DFT results

| Compound | Space group | Theory | Shear elastic modulus [GPa] | Young's modulus [GPa] |
|---|---|---|---|---|
| zinc tin sulfide (Zn<sub>5</sub>SnS<sub>6</sub>) | C2/m, No. 12 | r2SCAN+rVV10 | 30 | 78 |